Task: estimate the r²SCAN+rVV10 result for the reaction P-O + HBr → P-Br + H-O of one molecule with one P-O bond in phosphosilicate glass (P/Si molar ratio 0.125, simulated as Si32P4O74) (at one 1.58 Å bond picked for a low transition state and for a low product, with the attacked P bonded to 4 O, and the leaving O to 1 P and 1 Si at an angle of 143° to the bond, at the transition state) (remark: the glass is a bond-switching model; other bonds change too; the highest of 2 saddles; a higher saddle may lie on the way).
Answer: QTAIM charge of the attacked P center 3.37 e, Bader charge of the leaving oxygen -1.53 e, AIM charge on the bromine atom from the reactant molecule -0.37 e and QTAIM charge of the transferred H atom 0.68 e